Calculated properties

Crystal	Space group	System	Theory	Remark	Theoretical portion of the bandgap spanned by surface states [eV]	Theoretical band gap narrowing due to occupied surface states [eV]	Theoretical extent of unoccupied surface states into the band gap [eV]
Ag₂GeBr₄	#8	-	a search for surface states (r²SCAN)	-	0.10	0.10	0.00
GeO(SO4)	C2/c	-	a search for surface states (r²SCAN)	-	0.53	0.53	0.01
LaAgO₂	#166	-	a search for surface states (r²SCAN)	-	0.38	0.38	0.00
Sn(SO₄)₂	#14	-	a search for surface states (r²SCAN)	may differ on a face or cut of like energy	2.11	1.52	0.58
ZnInAl4As5Te	Pmc21	-	a search for surface states (r²SCAN)	-	0.02	0.00	0.02
β-TeO₃	-	face: (0 1 2)	a search for surface states (r²SCAN+rVV10)	a learned potential puts a cut that couldn't be used 0.21 J/m² lower	1.34	1.31	0.03
HoOCl	P4/nmm	-	a search for surface states (r²SCAN+rVV10)	4f levels left out	0.18	0.00	0.18
Ag₂SnCl₄	#42	-	a search for surface states (r²SCAN+rVV10)	may differ on a face or cut of like energy	0.01	0.01	0.00
NH₄TlGe₂Cl₆	#7	face: (0 1 0), atoms: as cut	a search for surface states (r²SCAN+rVV10)	-	0.32	0.00	0.32
ordered Mg₀.₈Cd₀.₂O	#87	face: (0 0 1), atoms: as cut	a search for surface states (r²SCAN)	-	0.61	0.00	0.61
alpha-SrHPO₄	#2	-	a search for surface states (r²SCAN)	may differ on a face or cut of like energy	0.15	0.11	0.04
IrSiS	P21/c	-	a search for surface states (r²SCAN)	-	0.36	0.00	0.36
AlSb	-	face: (1 1 0), atoms: as cut	a search for surface states (r²SCAN+rVV10)	-	0.82	0.10	0.72
CaGaB3O7	Cmme	face: (2 0 1), atoms: as cut	a search for surface states (r²SCAN)	-	3.10	0.30	2.80